First-principles data

We ran AMSET without the carriers' screening of phonons (r2SCAN's bands fitted to HSE06's, with spin-orbit coupling) on Cd2MgS3 (Imm2) and found that its share of polar phonons in the pure crystal's scattering of holes at 600 K is 92 %, its ratio of the best axis's peak power factor with holes at 600 K by AMSET to the worst axis's at that doping is 1.3, its peak power factor with holes at 600 K by AMSET along the best axis is 13.8 μW/(cm K²), its conductivity with 10¹⁹ holes per cm³ at 600 K by AMSET is 7 S/cm and its mobility with 10¹⁹ holes per cm³ at 600 K by AMSET is 4 cm²/(V s).

When CuZn2AlTe4 (I-42m) is calculated with AMSET without the carriers' screening of phonons (r2SCAN's bands fitted to HSE06's, with spin-orbit coupling), the share of polar phonons in the pure crystal's scattering of holes at 600 K is 95 %, the ratio of the best axis's peak power factor with holes at 600 K by AMSET to the worst axis's at that doping is 1.1, the peak power factor with holes at 600 K by AMSET along the best axis is 17.7 μW/(cm K²), the conductivity with 10¹⁹ holes per cm³ at 600 K by AMSET is 54 S/cm and the mobility with 10¹⁹ holes per cm³ at 600 K by AMSET is 34 cm²/(V s).

We ran AMSET without the carriers' screening of phonons (r2SCAN's bands fitted to HSE06's, with spin-orbit coupling) on GaZnAsS (R3m) and found that its share of polar phonons in the pure crystal's scattering of holes at 600 K is 94 %, its ratio of the best axis's peak power factor with holes at 600 K by AMSET to the worst axis's at that doping is 18.0, its peak power factor with holes at 600 K by AMSET along the best axis is 19.1 μW/(cm K²), its conductivity with 10¹⁹ holes per cm³ at 600 K by AMSET is 62 S/cm and its mobility with 10¹⁹ holes per cm³ at 600 K by AMSET is 39 cm²/(V s).

We ran AMSET without the carriers' screening of phonons (r2SCAN's bands fitted to HSE06's, with spin-orbit coupling) on Bi2OF4 (C2/c) and found that its share of polar phonons in the pure crystal's scattering of holes at 600 K is 92 %, its ratio of the best axis's peak power factor with holes at 600 K by AMSET to the worst axis's at that doping is 5.1, its peak power factor with holes at 600 K by AMSET along the best axis is 1.5 μW/(cm K²), its conductivity with 10¹⁹ holes per cm³ at 600 K by AMSET is 0.00 S/cm and its mobility with 10¹⁹ holes per cm³ at 600 K by AMSET is 0.0 cm²/(V s).

When Sn3Ca9O2 (P-3m1) is calculated with AMSET without the carriers' screening of phonons (r2SCAN's bands fitted to HSE06's, with spin-orbit coupling), the share of polar phonons in the pure crystal's scattering of holes at 600 K is 94 %, the ratio of the best axis's peak power factor with holes at 600 K by AMSET to the worst axis's at that doping is 1.3, the peak power factor with holes at 600 K by AMSET along the best axis is 12.5 μW/(cm K²), the conductivity with 10¹⁹ holes per cm³ at 600 K by AMSET is 13 S/cm and the mobility with 10¹⁹ holes per cm³ at 600 K by AMSET is 8 cm²/(V s).

We ran AMSET without the carriers' screening of phonons (r2SCAN's bands fitted to HSE06's, with spin-orbit coupling) on cubic antiperovskite Mg3SbN and found that its share of polar phonons in the pure crystal's scattering of holes at 600 K is 98 %, its ratio of the best axis's peak power factor with holes at 600 K by AMSET to the worst axis's at that doping is 1.0, its peak power factor with holes at 600 K by AMSET along the best axis is 9.4 μW/(cm K²), its conductivity with 10¹⁹ holes per cm³ at 600 K by AMSET is 55 S/cm and its mobility with 10¹⁹ holes per cm³ at 600 K by AMSET is 34 cm²/(V s).

When Cs4P2Se9 (C2/c) is calculated with AMSET without the carriers' screening of phonons (r2SCAN's bands fitted to HSE06's, with spin-orbit coupling), the share of polar phonons in the pure crystal's scattering of holes at 600 K is 97 %, the ratio of the best axis's peak power factor with holes at 600 K by AMSET to the worst axis's at that doping is 2.1, the peak power factor with holes at 600 K by AMSET along the best axis is 0.3 μW/(cm K²), the conductivity with 10¹⁹ holes per cm³ at 600 K by AMSET is 0.00 S/cm and the mobility with 10¹⁹ holes per cm³ at 600 K by AMSET is 0.0 cm²/(V s).

We ran AMSET without the carriers' screening of phonons (r2SCAN's bands fitted to HSE06's, with spin-orbit coupling) on CdHgS2 (Pna21) and found that its share of polar phonons in the pure crystal's scattering of holes at 600 K is 94 %, its ratio of the best axis's peak power factor with holes at 600 K by AMSET to the worst axis's at that doping is 1.3, its peak power factor with holes at 600 K by AMSET along the best axis is 11.1 μW/(cm K²), its conductivity with 10¹⁹ holes per cm³ at 600 K by AMSET is 8 S/cm and its mobility with 10¹⁹ holes per cm³ at 600 K by AMSET is 5 cm²/(V s).

When SnLi2S3 (Cc) is calculated with AMSET without the carriers' screening of phonons (r2SCAN's bands fitted to HSE06's, with spin-orbit coupling), the share of polar phonons in the pure crystal's scattering of holes at 600 K is 92 %, the ratio of the best axis's peak power factor with holes at 600 K by AMSET to the worst axis's at that doping is 4.2, the peak power factor with holes at 600 K by AMSET along the best axis is 4.1 μW/(cm K²), the conductivity with 10¹⁹ holes per cm³ at 600 K by AMSET is 4 S/cm and the mobility with 10¹⁹ holes per cm³ at 600 K by AMSET is 2 cm²/(V s).

When Ag3K2RbAs2 (R-3m) is calculated with AMSET without the carriers' screening of phonons (r2SCAN's bands fitted to HSE06's, with spin-orbit coupling), the share of polar phonons in the pure crystal's scattering of holes at 600 K is 95 %, the ratio of the best axis's peak power factor with holes at 600 K by AMSET to the worst axis's at that doping is 2.9, the peak power factor with holes at 600 K by AMSET along the best axis is 15.0 μW/(cm K²), the conductivity with 10¹⁹ holes per cm³ at 600 K by AMSET is 11 S/cm and the mobility with 10¹⁹ holes per cm³ at 600 K by AMSET is 7 cm²/(V s).

When Ta8RaO14 (Pbam) is calculated with AMSET without the carriers' screening of phonons (r2SCAN's bands fitted to HSE06's, with spin-orbit coupling), the share of polar phonons in the pure crystal's scattering of holes at 600 K is 87 %, the ratio of the best axis's peak power factor with holes at 600 K by AMSET to the worst axis's at that doping is 2.5, the peak power factor with holes at 600 K by AMSET along the best axis is 1.9 μW/(cm K²), the conductivity with 10¹⁹ holes per cm³ at 600 K by AMSET is 1 S/cm and the mobility with 10¹⁹ holes per cm³ at 600 K by AMSET is 1 cm²/(V s).

We ran AMSET without the carriers' screening of phonons (r2SCAN's bands fitted to HSE06's, with spin-orbit coupling) on Ni2NbScGe2 (R3m) and found that its share of polar phonons in the pure crystal's scattering of holes at 600 K is 83 %, its ratio of the best axis's peak power factor with holes at 600 K by AMSET to the worst axis's at that doping is 5.7, its peak power factor with holes at 600 K by AMSET along the best axis is 75.0 μW/(cm K²), its conductivity with 10¹⁹ holes per cm³ at 600 K by AMSET is 37 S/cm and its mobility with 10¹⁹ holes per cm³ at 600 K by AMSET is 23 cm²/(V s).

When TiGeO3 (R-3) is calculated with AMSET without the carriers' screening of phonons (r2SCAN's bands fitted to HSE06's, with spin-orbit coupling), the share of polar phonons in the pure crystal's scattering of holes at 600 K is 98 %, the ratio of the best axis's peak power factor with holes at 600 K by AMSET to the worst axis's at that doping is 1.5, the peak power factor with holes at 600 K by AMSET along the best axis is 2.8 μW/(cm K²), the conductivity with 10¹⁹ holes per cm³ at 600 K by AMSET is 25 S/cm and the mobility with 10¹⁹ holes per cm³ at 600 K by AMSET is 16 cm²/(V s).

We ran AMSET without the carriers' screening of phonons (r2SCAN's bands fitted to HSE06's, with spin-orbit coupling) on cadmium diphosphide (CdP2) (I4122) and found that its share of polar phonons in the pure crystal's scattering of holes at 600 K is 99 %, its ratio of the best axis's peak power factor with holes at 600 K by AMSET to the worst axis's at that doping is 1.7, its peak power factor with holes at 600 K by AMSET along the best axis is 33.9 μW/(cm K²), its conductivity with 10¹⁹ holes per cm³ at 600 K by AMSET is 53 S/cm and its mobility with 10¹⁹ holes per cm³ at 600 K by AMSET is 33 cm²/(V s).

We ran AMSET without the carriers' screening of phonons (r2SCAN's bands fitted to HSE06's, with spin-orbit coupling) on Ga4GeSb2Se (I-42m) and found that its share of polar phonons in the pure crystal's scattering of holes at 600 K is 86 %, its ratio of the best axis's peak power factor with holes at 600 K by AMSET to the worst axis's at that doping is 1.0, its peak power factor with holes at 600 K by AMSET along the best axis is 34.3 μW/(cm K²), its conductivity with 10¹⁹ holes per cm³ at 600 K by AMSET is 152 S/cm and its mobility with 10¹⁹ holes per cm³ at 600 K by AMSET is 95 cm²/(V s).

We ran AMSET without the carriers' screening of phonons (r2SCAN's bands fitted to HSE06's, with spin-orbit coupling) on Cu2Ga2Se3S (C2) and found that its share of polar phonons in the pure crystal's scattering of holes at 600 K is 96 %, its ratio of the best axis's peak power factor with holes at 600 K by AMSET to the worst axis's at that doping is 1.1, its peak power factor with holes at 600 K by AMSET along the best axis is 23.9 μW/(cm K²), its conductivity with 10¹⁹ holes per cm³ at 600 K by AMSET is 35 S/cm and its mobility with 10¹⁹ holes per cm³ at 600 K by AMSET is 22 cm²/(V s).

When aluminum monoselenide (AlSe) (P63/mmc) is calculated with AMSET without the carriers' screening of phonons (r2SCAN's bands fitted to HSE06's, with spin-orbit coupling), the share of polar phonons in the pure crystal's scattering of holes at 600 K is 79 %, the ratio of the best axis's peak power factor with holes at 600 K by AMSET to the worst axis's at that doping is 5.2, the peak power factor with holes at 600 K by AMSET along the best axis is 16.5 μW/(cm K²), the conductivity with 10¹⁹ holes per cm³ at 600 K by AMSET is 27 S/cm and the mobility with 10¹⁹ holes per cm³ at 600 K by AMSET is 17 cm²/(V s).

We ran AMSET without the carriers' screening of phonons (r2SCAN's bands fitted to HSE06's, with spin-orbit coupling) on AlGaAg2Te4 (I-4) and found that its share of polar phonons in the pure crystal's scattering of holes at 600 K is 92 %, its ratio of the best axis's peak power factor with holes at 600 K by AMSET to the worst axis's at that doping is 1.2, its peak power factor with holes at 600 K by AMSET along the best axis is 17.8 μW/(cm K²), its conductivity with 10¹⁹ holes per cm³ at 600 K by AMSET is 60 S/cm and its mobility with 10¹⁹ holes per cm³ at 600 K by AMSET is 38 cm²/(V s).

We ran AMSET without the carriers' screening of phonons (r2SCAN's bands fitted to HSE06's, with spin-orbit coupling) on inverse perovskite Sr3SbN and found that its share of polar phonons in the pure crystal's scattering of holes at 600 K is 99 %, its ratio of the best axis's peak power factor with holes at 600 K by AMSET to the worst axis's at that doping is 1.0, its peak power factor with holes at 600 K by AMSET along the best axis is 4.5 μW/(cm K²), its conductivity with 10¹⁹ holes per cm³ at 600 K by AMSET is 35 S/cm and its mobility with 10¹⁹ holes per cm³ at 600 K by AMSET is 22 cm²/(V s).

We ran AMSET without the carriers' screening of phonons (r2SCAN's bands fitted to HSE06's, with spin-orbit coupling) on In5CuTe8 (P-42m) and found that its share of polar phonons in the pure crystal's scattering of holes at 600 K is 93 %, its ratio of the best axis's peak power factor with holes at 600 K by AMSET to the worst axis's at that doping is 201.6, its peak power factor with holes at 600 K by AMSET along the best axis is 12.8 μW/(cm K²), its conductivity with 10¹⁹ holes per cm³ at 600 K by AMSET is 37 S/cm and its mobility with 10¹⁹ holes per cm³ at 600 K by AMSET is 23 cm²/(V s).

We ran AMSET without the carriers' screening of phonons (r2SCAN's bands fitted to HSE06's, with spin-orbit coupling) on Ga2Ru (Fddd) and found that its share of polar phonons in the pure crystal's scattering of holes at 600 K is 99 %, its ratio of the best axis's peak power factor with holes at 600 K by AMSET to the worst axis's at that doping is 1.4, its peak power factor with holes at 600 K by AMSET along the best axis is 28.1 μW/(cm K²), its conductivity with 10¹⁹ holes per cm³ at 600 K by AMSET is 296 S/cm and its mobility with 10¹⁹ holes per cm³ at 600 K by AMSET is 185 cm²/(V s).

When AlCdCuS3 (Cm) is calculated with AMSET without the carriers' screening of phonons (r2SCAN's bands fitted to HSE06's, with spin-orbit coupling), the share of polar phonons in the pure crystal's scattering of holes at 600 K is 93 %, the ratio of the best axis's peak power factor with holes at 600 K by AMSET to the worst axis's at that doping is 63.9, the peak power factor with holes at 600 K by AMSET along the best axis is 20.5 μW/(cm K²), the conductivity with 10¹⁹ holes per cm³ at 600 K by AMSET is 10 S/cm and the mobility with 10¹⁹ holes per cm³ at 600 K by AMSET is 6 cm²/(V s).

We ran AMSET without the carriers' screening of phonons (r2SCAN's bands fitted to HSE06's, with spin-orbit coupling) on wurtzite-derived Mg2SbN3 (Cmc21) and found that its share of polar phonons in the pure crystal's scattering of holes at 600 K is 76 %, its ratio of the best axis's peak power factor with holes at 600 K by AMSET to the worst axis's at that doping is 4.3, its peak power factor with holes at 600 K by AMSET along the best axis is 7.4 μW/(cm K²), its conductivity with 10¹⁹ holes per cm³ at 600 K by AMSET is 8 S/cm and its mobility with 10¹⁹ holes per cm³ at 600 K by AMSET is 5 cm²/(V s).

When In2BaSb4 (Pnma) is calculated with AMSET without the carriers' screening of phonons (r2SCAN's bands fitted to HSE06's, with spin-orbit coupling), the share of polar phonons in the pure crystal's scattering of holes at 600 K is 99 %, the ratio of the best axis's peak power factor with holes at 600 K by AMSET to the worst axis's at that doping is 83.3, the peak power factor with holes at 600 K by AMSET along the best axis is 18.4 μW/(cm K²), the conductivity with 10¹⁹ holes per cm³ at 600 K by AMSET is 65 S/cm and the mobility with 10¹⁹ holes per cm³ at 600 K by AMSET is 41 cm²/(V s).